interstitial O in amorphous InGaZnO4, at a site where it rests at charge 0 as a peroxide ion, with O bonded to In at 2.15 Å, Ga at 2.20 Å, In at 2.30 Å, and O bonded to Ga at 1.95 Å, Zn at 2.13 Å by HISS (remark: a learned potential made the glass; not checked against measurements, and a related check on crystals missed; one site in one model; includes a lasting rearrangement of the glass) -> transition level below conduction band (0/-2) 0.94 eV, transition level above valence band (0/-2) 2.35 eV